DFT results

We ran r²SCAN on NiPtZn2 (I4/mmm) and found that its theoretical E_gap is 0.00 eV. We ran HSE on delta-aluminum oxyhydroxide (Pmn2_1) and found that its theoretical E_gap is 7.80 eV. We ran HSE on TlCu3Se2 (C2/m) and found that its theoretical E_gap is 0.76 eV. We ran HSE on Rb2Ge2Si2O7 (P-31m) and found that its theoretical E_gap is 4.44 eV. We ran HSE on HgZnCl4 (I-4) and found that its theoretical E_gap is 3.92 eV. When NaAgY2S4 (Imma) is calculated with HSE, the theoretical E_gap is 2.74 eV. We ran r2SCAN+rVV10 on LiBePdBr5 (C2/m) and found that its theoretical E_gap is 0.85 eV. We ran r2SCAN+rVV10 on Cs2KAu3Sb2 (R-3m) and found that its theoretical E_gap is 1.42 eV. When Ti2SiAs3 (P-4m2) is calculated with GGA-PBE, the theoretical E_gap is 0.00 eV. We ran HSE on NdTaO4 (P21/c) (remark: 4f levels left out) and found that its theoretical E_gap is 5.21 eV. When NaBO2 (sodium metaborate) (R-3c) is calculated with HSE, the theoretical E_gap is 4.86 eV. When LiCaP (Pnma) (start: r²SCAN) is calculated with GW (G₀W₀@r2SCAN), the theoretical E_gap is 2.53 eV.